Computed values

Q: What does r2SCAN give for tetragonal NbPt5Cu intermetallic [No. 123]?
A: The interband contribution to ε_2 at 3 eV is 31 and the interband contribution to ε_2 at 5 eV is 6.8.

Task: estimate the r2SCAN result for tetragonal Ni4ZnGa3 intermetallic [No. 123].
Answer: interband contribution to ε_2 at 0.5 eV 9.5, interband contribution to ε_2 at 0.75 eV 3.4, interband contribution to ε_2 at 1 eV 3.6, interband contribution to ε_2 at 1.25 eV 5.6, interband contribution to ε_2 at 1.5 eV 7.3 and interband contribution to ε_2 at 2 eV 8.3

Task: estimate the r2SCAN result for orthorhombic Zn2InGa4 intermetallic [No. 71].
Answer: interband contribution to ε_2 at 0.5 eV 119, interband contribution to ε_2 at 0.75 eV 82, interband contribution to ε_2 at 1 eV 85, interband contribution to ε_2 at 1.25 eV 75, interband contribution to ε_2 at 1.5 eV 60 and interband contribution to ε_2 at 2 eV 27

Task: estimate the r2SCAN result for orthorhombic indium (In) [No. 69].
Answer: interband contribution to ε_2 at 3 eV 5.3 and interband contribution to ε_2 at 5 eV 1.2

Task: estimate the r2SCAN result for tetragonal Pd12Cu3Ga intermetallic [No. 123].
Answer: interband contribution to ε_2 at 3 eV 9.6 and interband contribution to ε_2 at 5 eV 6.2

Q: What does r2SCAN give for tetragonal calcium silver indium sulfide (CaAg2InS4) [No. 121]?
A: The interband contribution to ε_2 at 3 eV is 4.9 and the interband contribution to ε_2 at 5 eV is 8.2.

Q: What does r2SCAN give for Zr4IrGa [I422]?
A: The interband contribution to ε_2 at 0.5 eV is 133, the interband contribution to ε_2 at 0.75 eV is 85, the interband contribution to ε_2 at 1 eV is 57, the interband contribution to ε_2 at 1.25 eV is 40, the interband contribution to ε_2 at 1.5 eV is 26 and the interband contribution to ε_2 at 2 eV is 18.

Q: What does r2SCAN give for hexagonal Li2Pd intermetallic [No. 191]?
A: The interband contribution to ε_2 at 0.5 eV is 3.7, the interband contribution to ε_2 at 0.75 eV is 6.0, the interband contribution to ε_2 at 1 eV is 8.8, the interband contribution to ε_2 at 1.25 eV is 13, the interband contribution to ε_2 at 1.5 eV is 13 and the interband contribution to ε_2 at 2 eV is 16.

Task: estimate the r2SCAN result for Sc2TaRu3 [P4/mmm].
Answer: interband contribution to ε_2 at 3 eV 16 and interband contribution to ε_2 at 5 eV 15

Task: estimate the r2SCAN result for orthorhombic Rh5Al intermetallic [No. 65].
Answer: interband contribution to ε_2 at 0.5 eV 171, interband contribution to ε_2 at 0.75 eV 101, interband contribution to ε_2 at 1 eV 84, interband contribution to ε_2 at 1.25 eV 64, interband contribution to ε_2 at 1.5 eV 48 and interband contribution to ε_2 at 2 eV 32

Task: estimate the r2SCAN result for tetragonal Mn3Pd4Sn intermetallic [No. 139].
Answer: interband contribution to ε_2 at 0.5 eV 50, interband contribution to ε_2 at 0.75 eV 45, interband contribution to ε_2 at 1 eV 38, interband contribution to ε_2 at 1.25 eV 39, interband contribution to ε_2 at 1.5 eV 28 and interband contribution to ε_2 at 2 eV 21

Task: estimate the r2SCAN result for Ti4PdAl [P4/mmm].
Answer: interband contribution to ε_2 at 3 eV 12 and interband contribution to ε_2 at 5 eV 6.6

Q: What does r2SCAN give for tetragonal lanthanum palladium gallium germanide (LaPd2GaGe) [No. 129]?
A: The interband contribution to ε_2 at 0.5 eV is 80, the interband contribution to ε_2 at 0.75 eV is 39, the interband contribution to ε_2 at 1 eV is 21, the interband contribution to ε_2 at 1.25 eV is 17, the interband contribution to ε_2 at 1.5 eV is 14 and the interband contribution to ε_2 at 2 eV is 12.

Q: What does r2SCAN give for monoclinic Ba2AgAuZn intermetallic [No. 11]?
A: The interband contribution to ε_2 at 0.5 eV is 67, the interband contribution to ε_2 at 0.75 eV is 47, the interband contribution to ε_2 at 1 eV is 35, the interband contribution to ε_2 at 1.25 eV is 25, the interband contribution to ε_2 at 1.5 eV is 19 and the interband contribution to ε_2 at 2 eV is 9.9.

Q: What does r2SCAN give for Gd2In [P63/mmc]?
A: The interband contribution to ε_2 at 3 eV is 11 and the interband contribution to ε_2 at 5 eV is 7.8.

Q: What does r2SCAN give for cubic TaNb intermetallic [No. 221]?
A: The interband contribution to ε_2 at 3 eV is 19 and the interband contribution to ε_2 at 5 eV is 23.

Q: What does r2SCAN give for tetragonal Ca2Sc2Ge2O [No. 139]?
A: The interband contribution to ε_2 at 0.5 eV is 9.5, the interband contribution to ε_2 at 0.75 eV is 14, the interband contribution to ε_2 at 1 eV is 11, the interband contribution to ε_2 at 1.25 eV is 11, the interband contribution to ε_2 at 1.5 eV is 11 and the interband contribution to ε_2 at 2 eV is 11.

Q: What does r2SCAN give for Zr4AgZn3 [P4/mmm]?
A: The interband contribution to ε_2 at 0.5 eV is 40, the interband contribution to ε_2 at 0.75 eV is 41, the interband contribution to ε_2 at 1 eV is 31, the interband contribution to ε_2 at 1.25 eV is 25, the interband contribution to ε_2 at 1.5 eV is 23 and the interband contribution to ε_2 at 2 eV is 23.

Task: estimate the r2SCAN result for Bi3Ni18AsS16 [I4/mmm].
Answer: interband contribution to ε_2 at 3 eV 10 and interband contribution to ε_2 at 5 eV 7.4

Task: estimate the r2SCAN result for orthorhombic TaW intermetallic [No. 65].
Answer: interband contribution to ε_2 at 0.5 eV 38, interband contribution to ε_2 at 0.75 eV 20, interband contribution to ε_2 at 1 eV 16, interband contribution to ε_2 at 1.25 eV 16, interband contribution to ε_2 at 1.5 eV 20 and interband contribution to ε_2 at 2 eV 22

Task: estimate the r²SCAN+rVV10 result for Y4SnBi3 [Pm-3m].
Answer: interband contribution to ε_2 at 3 eV 11 and interband contribution to ε_2 at 5 eV 7.5

Task: estimate the r2SCAN result for tetragonal Mg5PdGa4 intermetallic [No. 123].
Answer: interband contribution to ε_2 at 3 eV 13 and interband contribution to ε_2 at 5 eV 2.2

Task: estimate the r2SCAN result for monoclinic Hf2CuGa3 intermetallic [No. 8].
Answer: interband contribution to ε_2 at 3 eV 17 and interband contribution to ε_2 at 5 eV 14

Task: estimate the r2SCAN result for rhombohedral BaPdCu2 intermetallic [No. 160].
Answer: interband contribution to ε_2 at 3 eV 6.8 and interband contribution to ε_2 at 5 eV 4.5

Q: What does r2SCAN give for Y4GePSe2 [P2/m]?
A: The interband contribution to ε_2 at 0.5 eV is 3.1, the interband contribution to ε_2 at 0.75 eV is 0.88, the interband contribution to ε_2 at 1 eV is 1.3, the interband contribution to ε_2 at 1.25 eV is 2.4, the interband contribution to ε_2 at 1.5 eV is 4.7 and the interband contribution to ε_2 at 2 eV is 7.7.

Q: What does r2SCAN give for orthorhombic CaYMg6 intermetallic [No. 38]?
A: The interband contribution to ε_2 at 3 eV is 7.2 and the interband contribution to ε_2 at 5 eV is 3.1.

Task: estimate the r2SCAN result for tetragonal SrMg2Pd2 intermetallic [No. 139].
Answer: interband contribution to ε_2 at 0.5 eV 45, interband contribution to ε_2 at 0.75 eV 29, interband contribution to ε_2 at 1 eV 32, interband contribution to ε_2 at 1.25 eV 23, interband contribution to ε_2 at 1.5 eV 19 and interband contribution to ε_2 at 2 eV 10

Task: estimate the r2SCAN result for LaPd9In2 [P4/mmm].
Answer: interband contribution to ε_2 at 3 eV 12 and interband contribution to ε_2 at 5 eV 7.4

Q: What does r2SCAN give for orthorhombic La4AgAu3 intermetallic [No. 25]?
A: The interband contribution to ε_2 at 3 eV is 6.1 and the interband contribution to ε_2 at 5 eV is 5.7.

Task: estimate the r2SCAN result for rhombohedral CuAu4ZnAl2 intermetallic [No. 166].
Answer: interband contribution to ε_2 at 3 eV 11 and interband contribution to ε_2 at 5 eV 3.6

Task: estimate the r2SCAN result for tetragonal La2MgAu3Al4 intermetallic [No. 115].
Answer: interband contribution to ε_2 at 0.5 eV 49, interband contribution to ε_2 at 0.75 eV 35, interband contribution to ε_2 at 1 eV 21, interband contribution to ε_2 at 1.25 eV 18, interband contribution to ε_2 at 1.5 eV 16 and interband contribution to ε_2 at 2 eV 15

Q: What does r2SCAN give for hexagonal ScNi2Al intermetallic [No. 194]?
A: The interband contribution to ε_2 at 0.5 eV is 49, the interband contribution to ε_2 at 0.75 eV is 17, the interband contribution to ε_2 at 1 eV is 11, the interband contribution to ε_2 at 1.25 eV is 21, the interband contribution to ε_2 at 1.5 eV is 23 and the interband contribution to ε_2 at 2 eV is 15.